First-principles data

## TiSi₂O₆ in C222, #21, point defect F(O) (next to 2 Si), 16.7% F
DFT (LDA) results
a: 4.321 Å
unit cell dimension b: 9.873 Å
lattice parameter c: 6.296 Å
average distance from the dopant site to its 2 nearest neighbors: 1.743 Å
volume change per atom: -2.833 %

## VMg₂Br₆ in P3̄1m, #162, point defect Se(Br), 16.7% Se
DFT-r2SCAN results
a: 6.599 Å
lattice parameter c: 5.922 Å
average distance from the dopant site to its 3 nearest neighbors: 2.551 Å
volume change per atom: -1.874 %